Computed values

formula, system, functional, remark, bond length Co-H [Å], shortest bond length Co-Co [Å], longest bond length Co-Co [Å], bond length Co-O (to the adsorbate) [Å]
clean Co(0001), "surface Co atom (bonded to H and 9 Co, and to O of the adsorbate; 0.1 Å above the adsorbate-free surface's top heavy atom) beside the adsorbed product of the step OH* → O* + H* (earlier: OH is adsorbed alone), surface concentration Γ = 1.19 nm⁻²", r2SCAN+rVV10, the product may have lower forms, 1.80, 2.44, 2.56, 1.89